RbOH (space group Cmcm), +2% biaxial strain in the (001) plane
functional: GGA-PBE
average volume per atom: 19.1 Å3/atom

BaPbSn2O6 (space group No. 38)
functional: HSE06@PBE
calculated Eg: 2.28 eV

monoclinic tungsten trioxide (space group No. 14), biaxially strained by -1.2% in the (100) plane
functional: GGA-PBEsol
(100) out-of-plane strain: 0.473 %

Cu3SbSe4 (space group No. 121), ε_biax = +3% in the (001) plane, all other strains zero
functional: GGA-PBEsol
average nearest-neighbour interatomic distance: 2.457 angstrom
minimum first-shell coordination distance d_min of Se: 2.426 angstrom
maximum distance from Se to its first-shell neighbors: 2.670 angstrom

W3Ta5 (space group No. 10), in the W3Mo5 lattice
functional: r²SCAN
electronic density of states near the Fermi level (within about 0.2 eV): 0.693 states/eV per atom

MgCdCl2Br2 (space group No. 8)
functional: PBE+D3(BJ)
unit-cell edge length a: 12.48 angstrom
lattice parameter b: 3.820 angstrom
c-axis lattice parameter: 6.632 angstrom
volumetric mass density: 3.943 g cm⁻³
average nearest-neighbour interatomic distance: 2.596 angstrom
angle β between the conventional lattice vectors a and c: 101.9 °

HfTiZr2Te8, sheet
functional: AM05
calculated Eg: 0.00 eV

YSc2InN4 (space group No. 139), +6.75% [110]/[001] shear strain
functional: r²SCAN
electron effective mass m*: 0.36 m_0